Simulation summary

1. Sc2VO4(AsO4) [#119]: r2SCAN hole polaron mass 15 m_e
2. YGaO3 [#15]: r2SCAN hole polaron mass 11 m_e